[ωB97M-V//ωB97X-D3(BJ)] gaseous MoOBr, name: bromooxomolybdenum (remark: not checked against measurements): ionization energy without geometry relaxation = 8.35 eV, adiabatic ionization potential = 8.17 eV, EA_v = 1.51 eV